a shorted capacitor of polar (Pca21) Hf0.5Zr0.5O2 (001) between Mo(110) electrodes, 8 cation planes thick, ordered alloy, bcc Mo strained to fit the film, abrupt single-domain model, polarization counted from cubic fluorite, polarized from bottom to top, with one O vacancy between cation planes 6 and 7 from the bottom, on a site that is fourfold in the bulk, one per 79 Å², neutral cell, planes counted from the interface that the polarization points away from / r2SCAN+rVV10 (remark: not checked against measurements) / out-of-plane polar cation–anion displacement in cation layer 2 0.26 angstrom / out-of-plane polar cation–anion displacement in cation layer 3 0.28 angstrom / out-of-plane polar cation–anion displacement in cation layer 4 0.28 angstrom / out-of-plane polar cation–anion displacement in cation layer 5 0.28 angstrom / out-of-plane polar cation–anion displacement in cation layer 6 0.28 angstrom / out-of-plane polar cation–anion displacement in cation layer 7 0.26 angstrom